amorphous multicomponent oxide with In, Ga and Zn cations in a mole ratio of 1:3:6, O atom (of a hydroxyl; neighbours Zn at 1.97 Å (which has 4 O), Zn at 2.18 Å (4 O), In at 2.20 Å (6 O); H at 0.974 Å; 0.97 Å from the defect) at interstitial H (charge -1; as a hydroxyl; nearest metals Zn at 2.5 Å, Zn at 2.6 Å, In at 2.7 Å, Ga at 3.0 Å and Zn at 3.0 Å) / LAK on r²SCAN geometries (remark: such values missed their lab check; a learned potential made the glass; it may ionize in a larger cell; metals trap two of the electrons, and in HSE06 such forms are almost never as stable as charge +1; includes a lasting rearrangement of the glass) / electric quadrupole coupling constant C_Q of the O-17 nucleus: -6.55 MHz / quadrupole asymmetry parameter η: 0.64
gas-phase reaction HfCpCl3 + SiF(OH)(OSiH3)2 → Hf(OSiF(OSiH3)2)Cl3 + CpH, second reactant: a molecular model of a silanol beside a fluoride; surface modeled: silica / ωB97X-D3(BJ) / reacting Hf-C bond length in reactant 1: 2.47 Å / MBO of the reacting Hf–C bond in reactant 1: 1.82 / Hirshfeld charge of Hf in the first reactant: 0.56 e / length of the hydrogen–oxygen bond that reacts in the second reactant: 0.96 Å / H-O Mayer BO (reacting bond, reactant 2): 0.93
hydroxylated monoclinic ZrO2(-111), with 4.5 bridging OH per nm², reaction O-[C3H9Si]* + Hf(NMe2)4 → O-Hf(NMe2)3* + [C3H9Si]NMe2 (Hf(NMe2)4 = tetrakis(dimethylamido)hafnium) at a full inhibitor layer of (dimethylamino)trimethylsilane (bound by SiMe3(NMe2) + H* → SiC3H9* + C2H7N; 3.0 per nm²), less one molecule per cell,, 1.33 nm² cell, gas at 10 Pa / transition-state theory on ωB97M-V//r²SCAN+rVV10 (remark: not checked against measurements; from a constrained structure, not a true saddle; with estimated vibrations) / common logarithm of the forward reaction rate coefficient (per second, from the adsorbed state) at 250 °C: -5.4
gaseous SbMe, name: methylantimony / PBE0-D3(BJ)//ωB97X-D3(BJ) (remark: not checked against measurements) / vertical IE: 8.04 eV / adiabatic ionization energy: 7.97 eV / vertical EA: 0.89 eV / adiabatic electron affinity: 0.96 eV / negative-ion vertical detachment energy: 0.94 eV
rutile TiO2, (111) film at -2% biaxial strain, space group C2/m / DD-PBE0 on r²SCAN+rVV10 geometries (remark: not checked against measurements) / calculated E<sub>gap</sub>: 3.01 eV
gaseous Ga(iPr)2, name: diisopropylgallium / r²SCAN-D4//ωB97X-D3(BJ) (remark: not checked against measurements) / vertical IE: 6.60 eV / adiabatic ionization energy: 5.72 eV / vertical EA: 0.63 eV / adiabatic electron affinity: 1.03 eV / negative-ion vertical detachment energy: 1.26 eV
cyclo[CH(O)CH<sub>2</sub>CH<sub>2</sub>CHCHCH]* → chd* + O* on Ru(0001), chd: 1,3-cyclohexadiene / optB88-vdW//rev-vdW-DF2 (remark: not checked against measurements) / ΔE<sub>rxn</sub> (species adsorbed separately): -0.78 eV
the gas-phase reaction CH3I → CH3 + I / ωB97M-V//PBE0-D3(BJ) / reaction enthalpy for bond cleavage at 298 K: 225.7 kJ mol⁻¹ / reaction Gibbs free energy at 298 K and 1 bar: 189 kJ mol⁻¹ / reaction Gibbs free energy at 500 K and 1 bar: 164 kJ mol⁻¹ / reaction Gibbs free energy at 700 K and 1 bar: 138 kJ mol⁻¹
methylated amorphous SiO2 (a model of SiOCH), with 2.8 Si-CH3 and 1.4 OH per nm², bis(2,4-dimethylpentadienyl)ruthenium adsorbed on a full inhibitor layer of bis(dimethylamino)dimethylsilane (bound by SiMe2(NMe2)2 + H* → SiC4H12N* + C2H7N; 0.7 per nm²), 1.45 nm² cell / transition-state theory on r²SCAN+rVV10 (remark: not checked against measurements; one patch of a glass that a learned potential made; the slab may have a lower form; with estimated vibrations) / activation energy for molecular desorption from the Arrhenius equation at 250 °C: 0.62 eV / log10 A (s⁻¹), molecular desorption, 250 °C: 18.9 / log10 of the molecular desorption rate constant in s⁻¹ at 150 °C: 11.6 / log10 of the molecular desorption rate constant in s⁻¹ at 250 °C: 13.0
InGaZnO<sub>4</sub> (amorphous, low density, 4.75 g/cm³), O atom (bonded to 3 In at 2.03 to 2.15 Å), pristine, quenched model 6 / LAK on r²SCAN geometries (remark: such values missed their lab check; a learned potential made the glass) / electric quadrupole coupling constant C_Q of the O-17 nucleus: 5.41 MHz
bond scission of adsorbed SiH<sub>2</sub>OH that gives SiHOH* and H* on molybdenum (110) / optB88-vdW//rev-vdW-DF2 (remark: not checked against measurements) / ΔE<sub>rxn</sub> (species adsorbed separately): -0.42 eV
HF<sub>2</sub>⁻-mediated Ga–P bond scission in the GaP model cluster Ga(OH)<sub>2</sub>(H<sub>2</sub>O)-PH<sub>2</sub> in water, extra explicit waters: 3, etchant: 1 M, path: new group binds to the metal first / PBE0-D3(BJ)/SMD//B3LYP-D4 (remark: this method missed its lab check; in ωB97M-V/SMD it lies below a neighboring minimum, so is no barrier from that side; includes the metal's uptake of water; the metal may hold too few waters) / Gibbs free energy of TS3 (Ga-P bond cleavage) relative to the separated reactants at 25 °C: 0.5 kJ mol⁻¹
TiAl3 in I4/mmm, Mn on Ti's site / DFT-r2SCAN (remark: not checked against measurements) / dissolution energy of Mn with elemental bulk Mn and Ti as reference states: 1.06 eV
gas-phase dissociative electron attachment e⁻ + Ru(iPrCp)2 → Ru(iPrCp)⁻ + iPrCp / ωB97M-V//ωB97X-D3(BJ) (remark: not checked against measurements; a ground state's spin is unsure) / minimum energy thermochemically required for the reaction at 0 K: 5.57 eV
clean (111) surface of copper in comparison with amorphous SiO<sub>2</sub> bearing 4.1 OH per square nanometer, initial uptake of (cyclopentadienyl)tris(dimethylamido)hafnium after the inhibitor hexafluoroacetylacetone (enol) (100 Pa; a full layer wherever it stays), precursor supplied at 10 Pa / transition-state theory on rev-vdW-DF2//r²SCAN+rVV10 (no better than guessing on published processes) (remark: this method missed its lab check on sticking probabilities; first steps on ideal surfaces, not a film's selectivity; one patch of a glass that a learned potential made; the slab has a lower form; this approach missed its lab check on selectivity; uptake on Cu(111) is rough) / log10 of the Cu(111)/SiO<sub>2</sub> uptake rate ratio at 150 °C: -1.6 / log10 of the Cu(111)/SiO<sub>2</sub> uptake rate ratio at 250 °C: -2.5 / log10 of the Cu(111)/SiO<sub>2</sub> uptake rate ratio at 350 °C: -3.1
amorphous multicomponent oxide with In, Ga and Zn cations in a mole ratio of 2:2:1, O atom (bonded to 3 In and 1 Zn; 3.46 Å from the defect) at interstitial H (charge -1; as H on metal; nearest metals In at 1.8 Å, Ga at 1.9 Å, Zn at 3.3 Å, In at 3.4 Å and In at 3.4 Å) / LAK on r²SCAN geometries (remark: such values missed their lab check; a learned potential made the glass; usually not the lowest form at this charge; includes a lasting rearrangement of the glass) / electric quadrupole coupling constant C_Q of the O-17 nucleus: 2.32 MHz
zinc-blende SiGe in F-43m, interstitial H next to interstitial O, an ordered alloy, charge +1, atom: Ge with 1 O at 1.94 Å and 3 Si at 2.36 to 2.39 Å, 1.9 Å from the defect / r²SCAN ΔSCF (remark: such values missed their lab check; one k-point can split like atoms by about 0.3 eV; it made Ge-O's shifts about four times too small) / Ge 2p XPS chemical shift relative to the defect-free host: 1.04 eV
A-lanthanum oxide, Sb atom occupying a La lattice site (Sb<sub>La</sub>), lowest formation energy configuration for each q / DD-r²SCAN (remark: not checked against measurements) / relaxation volume in charge state +2 with the Fermi level at the valence band maximum: 0.0 Å³ / relaxation volume ΔV<sub>rel</sub> of the +2 charge state, Fermi energy at the conduction band edge: 1.0 Å³ / gradient of formation energy against tensile biaxial strain, (001) plane, charge +2, p-type limit (E<sub>F</sub> at VBM): 183 meV/% / minimum ∂E<sub>form</sub>/∂ε over orientations, uniaxial tension along [100] with lateral relaxation, charge state +2, Fermi level at E<sub>v</sub>: 34 meV/% / max. dE_f/dε over orientations (uniaxial stress ∥ [100], tensile ε > 0, q = +2, E<sub>F</sub> = E<sub>VBM</sub>): 36 meV/%
amorphous HfO<sub>2</sub> with 6.7 OH/nm², trichloro(propyl)silane adsorbed, 1.19 nm² surface unit cell / r²SCAN+rVV10 (remark: includes a rearrangement of the surface; one patch of a glass that a learned potential made) / Δμ per cell on adsorption (positive for positive end outward): -0.44 e Å / zero-point energy correction to the adsorption energy: 0.04 eV
Cu(111) (clean surface), reaction HfCp(NMe2)3 → Hf(C5H5)(NMe2)2* + NMe2* (HfCp(NMe2)3 = (cyclopentadienyl)tris(dimethylamido)hafnium) at a full inhibitor layer of 2,2,6,6-tetramethyl-3,5-heptanedione (enol) (bound by Hthd → C11H19O2* + ½ H2; 1.3 per nm²), A = 1.48 nm², P = 10 Pa / transition-state theory on rev-vdW-DF2//r²SCAN+rVV10 (remark: not checked against measurements; an unconfirmed saddle; the inhibitors move aside, over an unknown barrier; with estimated vibrations) / common logarithm of the forward reaction rate coefficient (per second, from the adsorbed state) at 250 °C: -11.1
single bromine atom substituted into the tungsten lattice 4.4 Å beneath the (110) face / rev-vdW-DF2 (remark: this method missed its lab check on pure metals) / ΔE for host + HBr(g) → host with Br replacing one W + ½ H<sub>2</sub>(g) + W(s): 4.70 eV
In-Y co-doped wurtzite AlN with 16.7% In and 16.7% Y on the cation sites, 0 GPa, Al<sub>32</sub>In<sub>8</sub>Y<sub>8</sub>N<sub>48</sub> quasirandom supercell, single configuration, one polar domain / DFT (LDA) (remark: the same calculation in r2SCAN+rVV10 missed its lab check) / d33: 10.6 pm/V / d31: -4.7 pm/V / d15: -5.8 pm/V / effective piezoelectric coefficient d33,f of a clamped film along c: 6.50 pm/V
zinc blende AlN with Li on 4.17% of the cation sites and V on 4.17% of the cation sites, stress-free, one quasi-random Al44Li2V2N48 cell / r²SCAN+rVV10 (remark: not checked against measurements) / lattice parameter a: 4.376 Å
C<sub>2</sub>H<sub>4</sub> on 1 ML H-capped 4H-SiC(0001) (one H atop each top Si), molecular adsorbate, areal density 1.02 nm⁻² / rev-vdW-DF2//r²SCAN+rVV10 (remark: not checked against measurements) / E<sub>ads</sub> (negative for stable adsorption): -0.13 eV